Calculated properties

DFT-HSE06 run on Rb2KCl3 (P-3m1), on the lattice of Rb2KBr3 finished: mean nearest-neighbor separation = 3.423 Å, mean distance between the chlorine site and the 6 closest atoms = 3.438 Å